According to r2SCAN molecular dynamics, the recoil ejection of Cl from the surface of H/Si(111) (initially one H atop each surface Si) with 5.2 × 10¹⁴ cm⁻² of added HCl (6.204 eV primary knock-on atom Cl in the topmost position, 1 Cl–Si bond to the slab, directed along the normal toward vacuum, 1.15 nm² cell, 0 K, one simulation) has a max. Cl restoring force of 2.79 eV/Å, a Cl height change z − z_0 at the peak restoring force of 0.70 Å, an exit angle relative to the surface normal as the chlorine breaks free of 23 degrees, a parallel kinetic energy E_∥ of Cl on clearing the surface of 0.16 eV, an E_kin of the slab at the instant the ejected Cl clears the surface of 0.79 eV and a max. displacement in the slab as the Cl gets clear of 0.82 Å.